Simulation summary

1. rock-salt Zn₀.₆₇Mg₀.₃₃O with 4.17% Y substitution and 2.08% compensating cation vacancies (both per cation site), stress-free, one quasi-random Zn29Mg16Y2O48 cell: HSE06 on r2SCAN+rVV10 geometries (remark: the same calculation in r2SCAN+rVV10 missed its lab check) energy relative to the wurtzite phase 83.6 meV per formula unit
2. zincblende AlN with 25% In cation substitution, stress-free, one quasi-random Al36In12N48 cell: DFT (LDA) (remark: not checked against measurements) energy relative to the wurtzite phase -19.4 meV per formula unit
3. rock salt AlN with Y on 16.7% of the cation sites, stress-free, one quasi-random Al40Y8N48 cell: DFT-r2SCAN (remark: the same calculation in r2SCAN+rVV10 missed its lab check) energy relative to the wurtzite phase 406.0 meV per formula unit
4. rock-salt AlN co-doped with 25 at.% Mg and 25 at.% Hf (cation basis), stress-free, one quasi-random Al24Mg12Hf12N48 cell: HSE06 on r2SCAN+rVV10 geometries (remark: the same calculation in r2SCAN+rVV10 missed its lab check) energy relative to the wurtzite phase 25.7 meV per formula unit
5. zinc blende ZnO with Li on 8.33% of the cation sites and In on 8.33% of the cation sites, stress-free, one quasi-random Zn40Li4In4O48 cell: r2SCAN+rVV10 (remark: not checked against measurements) energy relative to the wurtzite phase 10.3 meV per formula unit
6. lutetium-doped Al₀.₆₇Sc₀.₃₃N, hexagonal BN-like polymorph with planarity enforced, 8.33% cation-site doping, stress-free, one quasi-random Al28Sc16Lu4N48 cell: DFT-r2SCAN (remark: not checked against measurements) energy relative to the wurtzite phase 82.8 meV per formula unit
7. Mg+Si co-substituted GaN in the zinc blende structure (cation site fractions: Mg 25%, Si 25%), stress-free, one quasi-random Ga24Mg12Si12N48 cell: DFT (LDA) (remark: not checked against measurements) energy relative to the wurtzite phase 24.0 meV per formula unit
8. layered hexagonal (held flat) Al0.75Sc0.25N with La on 2.08% of the cation sites, stress-free, one quasi-random Al35Sc12LaN48 cell: DFT-PBEsol (remark: not checked against measurements) energy relative to the wurtzite phase 100.6 meV per formula unit
9. rock salt Ga0.75Sc0.25N with Gd on 12.5% of the cation sites, stress-free, one quasi-random Ga30Sc12Gd6N48 cell: DFT (LDA) (remark: the same calculation in r2SCAN+rVV10 missed its lab check) energy relative to the wurtzite phase 333.4 meV per formula unit
10. boron-doped Al₀.₆₇Sc₀.₃₃N, hexagonal BN-like polymorph with planarity enforced, 12.5% cation-site doping, stress-free, one quasi-random Al26Sc16B6N48 cell: DFT-PBEsol (remark: not checked against measurements) energy relative to the wurtzite phase 183.0 meV per formula unit
11. rock-salt Al₀.₆₇Sc₀.₃₃N with 12.5% Ge substitution and 4.17% compensating cation vacancies (both per cation site), stress-free, one quasi-random Al24Sc16Ge6N48 cell: DFT (LDA) (remark: the same calculation in r2SCAN+rVV10 missed its lab check) energy relative to the wurtzite phase 37.3 meV per formula unit
12. rock salt Al0.75Sc0.25N with Ti on 18.8% of the cation sites and compensating vacancies on 6.25% of the cation sites, stress-free, one quasi-random Al24Sc12Ti9N48 cell: HSE06 on r2SCAN+rVV10 geometries (remark: the same calculation in r2SCAN+rVV10 missed its lab check) energy relative to the wurtzite phase -5.2 meV per formula unit
13. layered hexagonal (held flat) Al0.75Sc0.25N with Hf on 18.8% of the cation sites and compensating vacancies on 6.25% of the cation sites, stress-free, one quasi-random Al24Sc12Hf9N48 cell: DFT-r2SCAN (remark: not checked against measurements) energy relative to the wurtzite phase 25.4 meV per formula unit
14. Ca+Hf co-substituted GaN in the zinc blende structure (cation site fractions: Ca 12.5%, Hf 12.5%), stress-free, one quasi-random Ga36Ca6Hf6N48 cell: DFT (LDA) (remark: not checked against measurements) energy relative to the wurtzite phase 31.8 meV per formula unit
15. zincblende AlN with 4.17% Lu cation substitution, stress-free, one quasi-random Al46Lu2N48 cell: DFT (LDA) (remark: not checked against measurements) energy relative to the wurtzite phase 50.8 meV per formula unit
16. Be-substituted ZnO in the rocksalt structure (Be cation-site fraction 16.7%), stress-free, one quasi-random Zn40Be8O48 cell: DFT (LDA) (remark: the same calculation in r2SCAN+rVV10 missed its lab check) energy relative to the wurtzite phase 312.3 meV per formula unit